Calculated properties

With r2SCAN, we obtain for an O atom (bonded to 1 Ga and 2 Zn; 3.91 Å from the defect) at interstitial H (charge +1; as a hydroxyl; nearest metals In at 2.5 Å, Zn at 2.6 Å, Zn at 2.8 Å, Ga at 2.9 Å and Zn at 3.2 Å) in a-InGaZnO₄ (low density, 5.53 g/cc) (remark: not checked against measurements; a learned potential made the glass; without the cell's charged background, about 0.2 eV higher per unit of positive charge; with the core hole its sign may differ) a ΔE_B(O 1s, initial state) with respect to the pristine-film O average of 0.04 eV and an initial-state O 1s core-level shift (CLS) from the same atom's binding energy in the pristine structure of -0.31 eV.